DFT results

Formula, Symmetry, Functional, Result
tetragonal CaZrBi, "P4/nmm, #129", r2SCAN+rVV10, density of states at the Fermi level with spin-orbit coupling 0.27 per eV per atom
rhombohedral Rb8I4Br3Cl, "R-3m, #166", r2SCAN+rVV10, electron effective mass 0.38 m0
orthorhombic Pd8In2P, "Immm, #71", DFT-r2SCAN, plasma energy ħω_p 4.37 eV; root mean square (RMS) electron velocity on the Fermi surface 5.62 ×10⁵ m/s; resistivity–mean free path product (ρλ) 15.2 ×10⁻¹⁶ Ω m²; minimum unscreened plasma frequency 3.90 eV; largest principal value of ωp 5.02 eV; product of resistivity and electron mean free path along the most favourable axis 11.2 ×10⁻¹⁶ Ω m²
orthorhombic NiPd4Ag2, "Cmmm, #65", DFT-r2SCAN, net magnetization 0.19 T; spin polarization at the Fermi level -39 %
NbFe4Al, F-43m, DFT-r2SCAN, average QTAIM atomic volume of Nb 14.9 Å^3; average QTAIM atomic volume of Fe 13.2 Å^3; average QTAIM atomic volume of Al 10.4 Å^3
tetragonal KInI2, "P4/mmm, #123", r2SCAN with spin–orbit coupling, valence-band spin splitting Δv 0.00 meV; α (VB spin splitting) 0.00 eV Å; spin-orbit-induced spin splitting in the conduction band 0.00 meV; conduction-band spin-splitting constant α 0.00 eV Å
CuPdAsS2, Cmc21, DFT-r2SCAN, average Cu Bader charge 0.60 e; average Pd Bader charge 0.20 e; average As Bader charge 0.43 e; average S Bader charge -0.61 e
orthorhombic La2Pd5Ga3, "Ibam, #72", DFT-r2SCAN, ε2^inter(3 eV) 10; ε2^inter(5 eV) 6.7